DFT results

Compound & Space group & Method & CIE L* & Color coordinate a* & Colour coordinate b* & CIELAB chroma C* \\
\hline
orthorhombic Ni1 Pt2 Zn8 & #71 & DFT (r2SCAN) & 83 & 1 & 7 & 7 \\